First-principles data

compound; case; functional; lattice parameter a [Å]; b [Å]; lattice constant c [Å]; average distance from the impurity site to the 3 nearest atoms [Å]; volume change per atom [%]
B-vanadium pentoxide; substitutional cobalt on the vanadium site, 1 in 8; HSE; 11.74; 4.676; 5.334; 1.796; -0.867